First-principles data

When the B + Ne system (two neutral atoms in free space) (lowest state found, head-on (180° c.m. scattering), c.m. energies) is calculated with scalar-relativistic Hartree-Fock (remark: not checked against measurements), the minimum internuclear distance at a collision energy of 1000 eV is 0.2221 angstrom and the minimum internuclear distance at a collision energy of 3000 eV is 0.1202 angstrom. When the point defect C_i in alpha-alumina in R-3c, rhombohedral (charge state 0, C1 symmetry) is calculated with HSE06 at r2SCAN's lattice, the length of the defect's C-O bond is 1.296 angstrom. We ran rev-vdW-DF2 on O diffusion into the Al/Rh-terminated RhAl(110) surface (most weakly bound O adatom at a coverage of 5.3 atoms/nm² (4 per cell), the rest remaining adsorbed, from its most stable surface site to its most stable subsurface site within 2.15 Å of the surface) (remark: not checked against measurements) and found that its overall electronic energy barrier (w/o ZPVE) is 2.26 eV, its shift in activation energy due to zero-point vibrations is -0.02 eV and its attempt frequency at 300 °C is 5.2e+12 s⁻¹. When the gas-phase ligand exchange Ru(dmpd)2 + Al(CH3)3 → Ru(dmpd)(CH3) + Al(dmpd)(CH3)2 (dmpd: 2,4-dimethylpentadienyl) is calculated with transition-state theory with Eckart tunneling on PBE0-D3(BJ)//ωB97X-D3(BJ) (remark: not checked against measurements; in ωB97M-V at 300 °C it's limited by the products' separation, so only an upper bound), the log10 k at 100 °C (high-pressure limit, k in cm³ molecule⁻¹ s⁻¹) is -36.4, the log10 k at 200 °C (high-pressure limit, k in cm³ molecule⁻¹ s⁻¹) is -30.1, the log10 k at 300 °C (high-pressure limit, k in cm³ molecule⁻¹ s⁻¹) is -26.0 and the log10 k at 400 °C (high-pressure limit, k in cm³ molecule⁻¹ s⁻¹) is -23.1. When the gas-phase dissociative ionization e⁻ + TaCl(NH2) → Ta(NH2)⁺ + Cl + 2 e⁻ is calculated with CCSD(T)//ωB97X-D3(BJ) (remark: not checked against measurements; a ground state's spin is unsure), the thermochemical threshold at 0 K is 11.95 eV. We ran RPBE//rev-vdW-DF2 on the reaction CHOH* → HCO* + H* on Al-terminated Al3Ti(110) and found that its activation energy from the adsorbed reactant is 0.70 eV. We ran DFT-r2SCAN on an In atom (bonded to 6 O; 3.54 Å from the defect) at interstitial H (charge -1; as H on metal; nearest metals Ga at 1.6 Å, Ga at 2.4 Å, Zn at 2.5 Å, Zn at 3.0 Å and In at 3.5 Å) in amorphous 2:2:1 indium-gallium-zinc oxide (remark: such values missed their lab check, which had only other elements; a learned potential made the glass; usually not the lowest form at this charge; includes a lasting rearrangement of the glass) and found that its C_Q(¹¹⁵In) is 282 MHz and its electric-field-gradient (EFG) asymmetry η is 0.65. We ran r2SCAN+rVV10 on Pmn21-HfO2 (polar orthorhombic) as a freestanding (011) slab 5 cation layers thick (indexed on a 3.4 × 5.1 × 3.8 Å cell, 1×2 cell, with 1 × (O²⁻ added on the positive face and O²⁻ taken off on the negative face) per 87 Å² cell) (remark: not checked against measurements; includes the effect of the field from its faces' net charge; it may have no barrier to the lower form; rough, as the bare film leaves this phase; only metastable) and found that its per-pair energy of adding charges to the surfaces of the bare film (negative means energetically favourable) is 3.893 eV. We ran r2SCAN ΔSCF on r2SCAN+rVV10 geometries on a surface Zn atom (bonded to 3 O, and to N of the adsorbate; 1.5 Å below the adsorbate-free surface's top heavy atom; one of 2 alike) beside intact adsorbed SiMe2(NMe2)2 on bare amorphous InGaZnO4 (coverage 0.86 per nm²) (remark: its lab check passed, but had no case like this; one small patch, and a learned potential made the glass; its calibration, in a metal, may not carry over) and found that its Zn 2p3/2 XPS peak position on a binding-energy scale zeroed at the adsorbate-free surface's vacuum level and calibrated with one measured line is 1027.47 eV. We ran TASK on r2SCAN geometries on SnO2 (space group P42/mnm) with 2.08% of the Sn atoms replaced by Sb (5.7×10²⁰ cm⁻³) (regularly spaced neutral dopants, constrained to the pristine r2SCAN cell, no SO coupling) (remark: not checked against measurements) and found that its impurity potential seen by electrons 1.07 eV from EC at a crystal momentum transfer of 0.57 Å⁻¹ (rms matrix element × V_cell) is 150 eV Å³. When an O atom (bonded to 1 In and 2 Zn; to 1 In and 3 Zn without the defect; 3.18 Å from the defect) at an O vacancy (charge +2; the missing O was bonded to 1 In and 3 Zn; nearest metals Zn at 1.9 Å, In at 2.6 Å, Zn at 2.7 Å, Zn at 2.7 Å and Zn at 3.1 Å) in amorphous In-Zn oxide (In:Zn = 1:3) is calculated with HSE06 on r2SCAN geometries (remark: such values missed their lab check; a learned potential made the glass), the C_Q (e²qQ/h) of ¹⁷O is -5.06 MHz. When Ni_4 cluster on uncovered β-Si3N4(0001) (no reaction with the surface) is calculated with r2SCAN+rVV10 (remark: this method missed its lab check; an atom lies within the surface; the surface is metastable, as it has a lower form), the energy of the heaped or upright form less the flat-lying form is 0.93 eV.